Computed values

Q: What does LDA give for hexagonal close-packed molybdenum (external pressure of 6 GPa)?
A: The average DOS within approximately ±0.2 eV of the Fermi level is 1.240 states/eV per atom and the average Fermi velocity is 5.398 10⁵ m/s.

Task: estimate the revTPSS result for Ru (elemental ruthenium).
Answer: average DOS within approximately ±0.2 eV of the Fermi level 0.776 states/eV per atom and average Fermi velocity 6.919 10⁵ m/s

Task: estimate the PW91 result for VBO3 (vanadium(III) borate) (space group R-3c) (lattice fixed to that of AlBO3).
Answer: average DOS within approximately ±0.2 eV of the Fermi level 0.319 states/eV per atom, spin polarisation of the electronic states near the Fermi level 100 % and max. atomic spin moment ms 1.839 μB

Task: estimate the PBEsol+SOC result for fluorite-type platinum dialuminide (ε_biax = +1% in the (001) plane).
Answer: average DOS within approximately ±0.2 eV of the Fermi level 0.396 states/eV per atom and average Fermi velocity 9.369 10⁵ m/s

Q: What does PBE+D3(BJ) give for NbPBr (space group P3m1) (lattice fixed to that of NbAsBr)?
A: The average DOS within approximately ±0.2 eV of the Fermi level is 1.005 states/eV per atom and the average Fermi velocity is 2.521 10⁵ m/s.

Q: What does PBE give for Fe2Ag4GaSi (space group R-3m)?
A: The average DOS within approximately ±0.2 eV of the Fermi level is 0.981 states/eV per atom, the spin polarisation of the electronic states near the Fermi level is -71.13 % and the max. atomic spin moment ms is 2.833 μB.

Task: estimate the PBE result for FeCoPt (space group Imm2).
Answer: average DOS within approximately ±0.2 eV of the Fermi level 1.087 states/eV per atom, average Fermi velocity 2.761 10⁵ m/s, spin polarisation of the electronic states near the Fermi level -64.40 % and max. atomic spin moment ms 2.713 μB

Task: estimate the PW91 result for Au3CuSn4 (space group P2/m) (ε_biax = -0.8% in the (010) plane).
Answer: average DOS within approximately ±0.2 eV of the Fermi level 0.332 states/eV per atom

Task: estimate the revTPSS result for CrPC (space group R-3m).
Answer: average DOS within approximately ±0.2 eV of the Fermi level 0.631 states/eV per atom

Q: What does LDA give for ZrTiSi2 (space group P21/m)?
A: The average DOS within approximately ±0.2 eV of the Fermi level is 0.300 states/eV per atom.

Q: What does PBEsol give for MgBi2 (space group P6/mmm) (on the lattice of AgBi2) (remark: doubtful)?
A: The average DOS within approximately ±0.2 eV of the Fermi level is 0.592 states/eV per atom and the average Fermi velocity is 8.878 10⁵ m/s.

Q: What does LDA give for RuPdNi2Ge4 (space group Pm) (+1.5% biaxial strain in the (001) plane, other dimensions held)?
A: The average DOS within approximately ±0.2 eV of the Fermi level is 0.392 states/eV per atom.

Q: What does rev-vdW-DF2 give for CdI2-type FeBr2 (space group P-3m1)?
A: The average DOS within approximately ±0.2 eV of the Fermi level is 0.941 states/eV per atom, the average Fermi velocity is 1.236 10⁵ m/s, the spin polarisation of the electronic states near the Fermi level is -100 % and the max. atomic spin moment ms is 3.452 μB.
Measurements on it find an ordered moment of 4.2 μB (for Fe, 4.2 K).

Q: What does PBE give for ZrTiSi4 (space group Amm2) (ε_biax = +1% in the (001) plane)?
A: The average DOS within approximately ±0.2 eV of the Fermi level is 0.240 states/eV per atom.

Task: estimate the SCAN result for Al3AgSn (space group Cm).
Answer: average DOS within approximately ±0.2 eV of the Fermi level 0.378 states/eV per atom

Task: estimate the GFN1-xTB (tight binding) result for SnSi3Ge4 (space group P3m1).
Answer: average DOS within approximately ±0.2 eV of the Fermi level 0.089 states/eV per atom